{"formula": "Ag2In(010)", "sg": "Pnma", "case": "film thickness 8.4 Å", "xc": "optPBE-vdW", "remark": "doubtful", "D(E) averaged from about 0.2 eV below to about 0.2 eV above EF [states/eV per atom]": 0.302}
{"formula": "Sc2SbTe(11-20)", "sg": "P63/mmc", "case": "film thickness 10.2 Å", "xc": "PBEsol", "specific surface energy [J/m²]": 1.00}